Calculated properties

gaseous Ga(SiH3)3, name: tris(silyl)gallium | ωB97M-V//ωB97X-D3(BJ) | weight of Si-centered 3p orbitals in the vertical-ionization hole orbital: 54 % | weight of Ga-centered 4p orbitals in the vertical-ionization hole orbital: 23 % | weight of H-centered 1s orbitals in the vertical-ionization hole orbital: 14 % | fraction of the vertically ionized orbital outside the occupied free-atom shells: 5 % | rms radius of the hole orbital for vertical ionization: 2.3 Å
gaseous Si(SiH3)2, name: bis(silyl)silicon | ωB97M-V//ωB97X-D3(BJ) | weight of Si-centered 3p orbitals in the vertical-ionization hole orbital: 67 % | weight of Si-centered 3s orbitals in the vertical-ionization hole orbital: 17 % | weight of H-centered 1s orbitals in the vertical-ionization hole orbital: 11 % | fraction of the vertically ionized orbital outside the occupied free-atom shells: 4 % | rms radius of the hole orbital for vertical ionization: 1.9 Å
gaseous SiMe(vinyl), name: methyl(vinyl)silicon | ωB97M-V//ωB97X-D3(BJ) | weight of Si-centered 3p orbitals in the vertical-ionization hole orbital: 49 % | weight of Si-centered 3s orbitals in the vertical-ionization hole orbital: 25 % | weight of C-centered 2p orbitals in the vertical-ionization hole orbital: 13 % | weight of H-centered 1s orbitals in the vertical-ionization hole orbital: 7 % | rms radius of the hole orbital for vertical ionization: 1.7 Å
gaseous Si(CF3)F2, name: difluoro(trifluoromethyl)silicon | ωB97M-V//ωB97X-D3(BJ) | weight of Si-centered 3p orbitals in the vertical-ionization hole orbital: 40 % | weight of Si-centered 3s orbitals in the vertical-ionization hole orbital: 25 % | weight of F-centered 2p orbitals in the vertical-ionization hole orbital: 20 % | weight of C-centered 2p orbitals in the vertical-ionization hole orbital: 5 % | fraction of the vertically ionized orbital outside the occupied free-atom shells: 7 % | rms radius of the hole orbital for vertical ionization: 1.6 Å
gaseous SnMe3(SiH3), name: trimethyl(silyl)tin | ωB97M-V//ωB97X-D3(BJ) | weight of Si-centered 3p orbitals in the vertical-ionization hole orbital: 38 % | weight of Sn-centered 5p orbitals in the vertical-ionization hole orbital: 25 % | weight of C-centered 2p orbitals in the vertical-ionization hole orbital: 17 % | weight of H-centered 1s orbitals in the vertical-ionization hole orbital: 13 % | fraction of the vertically ionized orbital outside the occupied free-atom shells: 4 % | rms radius of the hole orbital for vertical ionization: 2.1 Å
gaseous Si(iBu)Cl2, name: dichloro(isobutyl)silicon | ωB97M-V//ωB97X-D3(BJ) | weight of Si-centered 3p orbitals in the vertical-ionization hole orbital: 42 % | weight of Cl-centered 3p orbitals in the vertical-ionization hole orbital: 22 % | weight of Si-centered 3s orbitals in the vertical-ionization hole orbital: 18 % | weight of C-centered 2p orbitals in the vertical-ionization hole orbital: 9 % | fraction of the vertically ionized orbital outside the occupied free-atom shells: 5 % | rms radius of the hole orbital for vertical ionization: 1.9 Å
gaseous SiMeBr2, name: dibromo(methyl)silicon | ωB97M-V//ωB97X-D3(BJ) | weight of Si-centered 3p orbitals in the vertical-ionization hole orbital: 41 % | weight of Br-centered 4p orbitals in the vertical-ionization hole orbital: 28 % | weight of Si-centered 3s orbitals in the vertical-ionization hole orbital: 18 % | weight of C-centered 2p orbitals in the vertical-ionization hole orbital: 5 % | fraction of the vertically ionized orbital outside the occupied free-atom shells: 4 % | rms radius of the hole orbital for vertical ionization: 1.9 Å
gaseous SiMe2(NHSiMe3), name: dimethyl(trimethylsilylamido)silicon | ωB97M-V//ωB97X-D3(BJ) | weight of Si-centered 3p orbitals in the vertical-ionization hole orbital: 51 % | weight of N-centered 2p orbitals in the vertical-ionization hole orbital: 14 % | weight of Si-centered 3s orbitals in the vertical-ionization hole orbital: 14 % | weight of C-centered 2p orbitals in the vertical-ionization hole orbital: 7 % | weight of H-centered 1s orbitals in the vertical-ionization hole orbital: 6 % | fraction of the vertically ionized orbital outside the occupied free-atom shells: 5 %
gaseous SiH2(NEtMe), name: (ethylmethylamido)dihydridosilicon | ωB97M-V//ωB97X-D3(BJ) | weight of Si-centered 3p orbitals in the vertical-ionization hole orbital: 52 % | weight of N-centered 2p orbitals in the vertical-ionization hole orbital: 22 % | weight of Si-centered 3s orbitals in the vertical-ionization hole orbital: 11 % | weight of H-centered 1s orbitals in the vertical-ionization hole orbital: 11 % | rms radius of the hole orbital for vertical ionization: 1.8 Å
gaseous Si(NH2)(OMe)2, name: amidodimethoxosilicon | ωB97M-V//ωB97X-D3(BJ) | weight of Si-centered 3p orbitals in the vertical-ionization hole orbital: 36 % | weight of Si-centered 3s orbitals in the vertical-ionization hole orbital: 25 % | weight of N-centered 2p orbitals in the vertical-ionization hole orbital: 15 % | weight of O-centered 2p orbitals in the vertical-ionization hole orbital: 12 % | weight of C-centered 2p orbitals in the vertical-ionization hole orbital: 4 % | fraction of the vertically ionized orbital outside the occupied free-atom shells: 6 %
gaseous SiH2I, name: iodosilyl radical | ωB97M-V//ωB97X-D3(BJ) | weight of Si-centered 3p orbitals in the vertical-ionization hole orbital: 57 % | weight of I-centered 5p orbitals in the vertical-ionization hole orbital: 22 % | weight of Si-centered 3s orbitals in the vertical-ionization hole orbital: 11 % | weight of H-centered 1s orbitals in the vertical-ionization hole orbital: 6 % | rms radius of the hole orbital for vertical ionization: 1.9 Å
gaseous SiH(vinyl), name: hydrido(vinyl)silicon | ωB97M-V//ωB97X-D3(BJ) | weight of Si-centered 3p orbitals in the vertical-ionization hole orbital: 54 % | weight of Si-centered 3s orbitals in the vertical-ionization hole orbital: 25 % | weight of H-centered 1s orbitals in the vertical-ionization hole orbital: 11 % | weight of C-centered 2p orbitals in the vertical-ionization hole orbital: 6 % | rms radius of the hole orbital for vertical ionization: 1.6 Å
gaseous SiH2F, name: fluorosilyl radical | ωB97M-V//ωB97X-D3(BJ) | weight of Si-centered 3p orbitals in the vertical-ionization hole orbital: 64 % | weight of Si-centered 3s orbitals in the vertical-ionization hole orbital: 14 % | weight of H-centered 1s orbitals in the vertical-ionization hole orbital: 10 % | weight of F-centered 2p orbitals in the vertical-ionization hole orbital: 7 % | fraction of the vertically ionized orbital outside the occupied free-atom shells: 5 % | rms radius of the hole orbital for vertical ionization: 1.5 Å
gaseous Si(nPr)F2, name: difluoro(propyl)silicon | ωB97M-V//ωB97X-D3(BJ) | weight of Si-centered 3p orbitals in the vertical-ionization hole orbital: 42 % | weight of Si-centered 3s orbitals in the vertical-ionization hole orbital: 22 % | weight of C-centered 2p orbitals in the vertical-ionization hole orbital: 13 % | weight of F-centered 2p orbitals in the vertical-ionization hole orbital: 12 % | weight of H-centered 1s orbitals in the vertical-ionization hole orbital: 5 % | fraction of the vertically ionized orbital outside the occupied free-atom shells: 6 %
gaseous SiCpH2, name: (cyclopentadienyl)dihydridosilicon | ωB97M-V//ωB97X-D3(BJ) | weight of Si-centered 3p orbitals in the vertical-ionization hole orbital: 63 % | weight of C-centered 2p orbitals in the vertical-ionization hole orbital: 20 % | weight of Si-centered 3s orbitals in the vertical-ionization hole orbital: 9 % | weight of H-centered 1s orbitals in the vertical-ionization hole orbital: 6 % | rms radius of the hole orbital for vertical ionization: 2.0 Å
gaseous SiMe2(iBu), name: isobutyldimethylsilicon | ωB97M-V//ωB97X-D3(BJ) | weight of Si-centered 3p orbitals in the vertical-ionization hole orbital: 64 % | weight of Si-centered 3s orbitals in the vertical-ionization hole orbital: 11 % | weight of H-centered 1s orbitals in the vertical-ionization hole orbital: 11 % | weight of C-centered 2p orbitals in the vertical-ionization hole orbital: 9 % | rms radius of the hole orbital for vertical ionization: 1.8 Å
gaseous Si(nPr)(OMe)2, name: dimethoxo(propyl)silicon | ωB97M-V//ωB97X-D3(BJ) | weight of Si-centered 3p orbitals in the vertical-ionization hole orbital: 43 % | weight of O-centered 2p orbitals in the vertical-ionization hole orbital: 18 % | weight of Si-centered 3s orbitals in the vertical-ionization hole orbital: 18 % | weight of C-centered 2p orbitals in the vertical-ionization hole orbital: 11 % | fraction of the vertically ionized orbital outside the occupied free-atom shells: 5 % | rms radius of the hole orbital for vertical ionization: 1.8 Å
gaseous Si(SiH3)F2, name: difluoro(silyl)silicon | ωB97M-V//ωB97X-D3(BJ) | weight of Si-centered 3p orbitals in the vertical-ionization hole orbital: 59 % | weight of Si-centered 3s orbitals in the vertical-ionization hole orbital: 17 % | weight of F-centered 2p orbitals in the vertical-ionization hole orbital: 11 % | weight of H-centered 1s orbitals in the vertical-ionization hole orbital: 5 % | fraction of the vertically ionized orbital outside the occupied free-atom shells: 8 % | rms radius of the hole orbital for vertical ionization: 1.8 Å
gaseous SiH2(CF3), name: dihydrido(trifluoromethyl)silicon | ωB97M-V//ωB97X-D3(BJ) | weight of Si-centered 3p orbitals in the vertical-ionization hole orbital: 74 % | weight of Si-centered 3s orbitals in the vertical-ionization hole orbital: 10 % | weight of H-centered 1s orbitals in the vertical-ionization hole orbital: 5 % | fraction of the vertically ionized orbital outside the occupied free-atom shells: 5 % | rms radius of the hole orbital for vertical ionization: 1.6 Å
gaseous Si3H8, name: trisilane | ωB97M-V//ωB97X-D3(BJ) | weight of Si-centered 3p orbitals in the vertical-ionization hole orbital: 80 % | weight of H-centered 1s orbitals in the vertical-ionization hole orbital: 13 % | fraction of the vertically ionized orbital outside the occupied free-atom shells: 5 % | rms radius of the hole orbital for vertical ionization: 2.1 Å
gaseous Si(SiMe3)F2, name: difluoro(trimethylsilyl)silicon | ωB97M-V//ωB97X-D3(BJ) | weight of Si-centered 3p orbitals in the vertical-ionization hole orbital: 62 % | weight of Si-centered 3s orbitals in the vertical-ionization hole orbital: 12 % | weight of F-centered 2p orbitals in the vertical-ionization hole orbital: 10 % | weight of C-centered 2p orbitals in the vertical-ionization hole orbital: 6 % | fraction of the vertically ionized orbital outside the occupied free-atom shells: 7 % | rms radius of the hole orbital for vertical ionization: 1.9 Å
gaseous SiMe2, name: dimethylsilicon | ωB97M-V//ωB97X-D3(BJ) | weight of Si-centered 3p orbitals in the vertical-ionization hole orbital: 49 % | weight of Si-centered 3s orbitals in the vertical-ionization hole orbital: 24 % | weight of C-centered 2p orbitals in the vertical-ionization hole orbital: 14 % | weight of H-centered 1s orbitals in the vertical-ionization hole orbital: 7 % | rms radius of the hole orbital for vertical ionization: 1.7 Å
gaseous i-Si4H10, name: isotetrasilane | ωB97M-V//ωB97X-D3(BJ) | weight of Si-centered 3p orbitals in the vertical-ionization hole orbital: 78 % | weight of H-centered 1s orbitals in the vertical-ionization hole orbital: 16 % | fraction of the vertically ionized orbital outside the occupied free-atom shells: 4 % | rms radius of the hole orbital for vertical ionization: 2.2 Å
gaseous Si5H12, name: neopentasilane | ωB97M-V//ωB97X-D3(BJ) | weight of Si-centered 3p orbitals in the vertical-ionization hole orbital: 77 % | weight of H-centered 1s orbitals in the vertical-ionization hole orbital: 17 % | rms radius of the hole orbital for vertical ionization: 2.3 Å
gaseous SiHBr2, name: dibromosilyl radical | ωB97M-V//ωB97X-D3(BJ) | weight of Si-centered 3p orbitals in the vertical-ionization hole orbital: 43 % | weight of Br-centered 4p orbitals in the vertical-ionization hole orbital: 31 % | weight of Si-centered 3s orbitals in the vertical-ionization hole orbital: 17 % | weight of H-centered 1s orbitals in the vertical-ionization hole orbital: 6 % | rms radius of the hole orbital for vertical ionization: 1.9 Å
gaseous SiMe2(OMe), name: methoxodimethylsilicon | ωB97M-V//ωB97X-D3(BJ) | weight of Si-centered 3p orbitals in the vertical-ionization hole orbital: 53 % | weight of Si-centered 3s orbitals in the vertical-ionization hole orbital: 15 % | weight of O-centered 2p orbitals in the vertical-ionization hole orbital: 10 % | weight of C-centered 2p orbitals in the vertical-ionization hole orbital: 8 % | weight of H-centered 1s orbitals in the vertical-ionization hole orbital: 8 % | fraction of the vertically ionized orbital outside the occupied free-atom shells: 5 %
gaseous Al(SiMe3)Cl2, name: dichloro(trimethylsilyl)aluminium | ωB97M-V//ωB97X-D3(BJ) | weight of Si-centered 3p orbitals in the vertical-ionization hole orbital: 32 % | weight of Cl-centered 3p orbitals in the vertical-ionization hole orbital: 22 % | weight of C-centered 2p orbitals in the vertical-ionization hole orbital: 12 % | weight of Al-centered 3s orbitals in the vertical-ionization hole orbital: 12 % | weight of Al-centered 3p orbitals in the vertical-ionization hole orbital: 8 % | weight of H-centered 1s orbitals in the vertical-ionization hole orbital: 7 %
gaseous SiH2(SiMe3), name: dihydrido(trimethylsilyl)silicon | ωB97M-V//ωB97X-D3(BJ) | weight of Si-centered 3p orbitals in the vertical-ionization hole orbital: 86 % | weight of Si-centered 3s orbitals in the vertical-ionization hole orbital: 5 % | rms radius of the hole orbital for vertical ionization: 1.8 Å
gaseous SiH2Cl, name: chlorosilyl radical | ωB97M-V//ωB97X-D3(BJ) | weight of Si-centered 3p orbitals in the vertical-ionization hole orbital: 61 % | weight of Cl-centered 3p orbitals in the vertical-ionization hole orbital: 14 % | weight of Si-centered 3s orbitals in the vertical-ionization hole orbital: 12 % | weight of H-centered 1s orbitals in the vertical-ionization hole orbital: 8 % | fraction of the vertically ionized orbital outside the occupied free-atom shells: 4 % | rms radius of the hole orbital for vertical ionization: 1.7 Å
gaseous Si(SiH3)F, name: fluoro(silyl)silicon | ωB97M-V//ωB97X-D3(BJ) | weight of Si-centered 3p orbitals in the vertical-ionization hole orbital: 65 % | weight of Si-centered 3s orbitals in the vertical-ionization hole orbital: 16 % | weight of H-centered 1s orbitals in the vertical-ionization hole orbital: 7 % | weight of F-centered 2p orbitals in the vertical-ionization hole orbital: 6 % | fraction of the vertically ionized orbital outside the occupied free-atom shells: 6 % | rms radius of the hole orbital for vertical ionization: 1.9 Å
gaseous SiFCl2, name: dichlorofluorosilyl radical | ωB97M-V//ωB97X-D3(BJ) | weight of Si-centered 3p orbitals in the vertical-ionization hole orbital: 30 % | weight of Si-centered 3s orbitals in the vertical-ionization hole orbital: 29 % | weight of Cl-centered 3p orbitals in the vertical-ionization hole orbital: 29 % | weight of F-centered 2p orbitals in the vertical-ionization hole orbital: 6 % | fraction of the vertically ionized orbital outside the occupied free-atom shells: 6 % | rms radius of the hole orbital for vertical ionization: 1.8 Å